DFT results

Formula & Symmetry & Theory & Result \\
\hline
hexagonal Hf3Zr3MnTe2 & P-62m & r2SCAN with spin–orbit coupling & mL(Hf) with spins along the c direction -0.033 μ_B; mL(Zr) with spins along the c direction 0.008 μ_B; mL(Mn) with spins along the c direction -0.019 μ_B; Hf orbital moment for magnetization along the a axis -0.016 μ_B; Mn orbital moment for magnetization along the a axis -0.035 μ_B \\
hexagonal YCoP & P-6m2 & r2SCAN with spin–orbit coupling & MAE/V 0.071 MJ/m³; MCA energy 0.023 meV per magnetic atom \\